First-principles data

Al (Fm3̄m, no. 225), vacancy-assisted La migration, on the Al sublattice, in a pair with one Al vacancy; r2SCAN; magnetic moment of La (at the transition state): 0 μB; relaxation volume (at the transition state): 24.7 Å³; shortest La-Al distance (at the transition state): 2.94 Å